| compound | symmetry | case | method | result |
|---|---|---|---|---|
| HfWC | P3m1 | (11-20) face, 7.8 Å thick layer | DFT (PBE) | density of states within about 0.2 eV of the Fermi level 0.706 states/eV per atom |
| TiAuAg2 | P4/mmm | - | DFT (PBEsol) | volume 16.7 Å³ per atom |
| YSc2InN4 | I-4m2 | biaxially strained by +2.25% in the (001) plane | DFT (PBEsol) | lattice constant a 4.732 Å; lattice constant c 9.112 Å |
| sodium zinc antimonide | P4/nmm | (100) face, 11.0 Å thick layer | LDA (VWN) | density of states within about 0.2 eV of the Fermi level 0.087 states/eV per atom |